Calculated properties

formula & symmetry & functional & elastic constant C44 [GPa] & Poisson's ratio (Hill average) & longitudinal speed of sound in a polycrystal [km/s] & transverse speed of sound in a polycrystal [km/s] & elastic Debye temperature [K] \\
\hline
TaNbCo4 & R-3m & PET-OMat-S (machine-learned potential) & 107.3 & 0.269 & 5.702 & 3.205 & 455.9 \\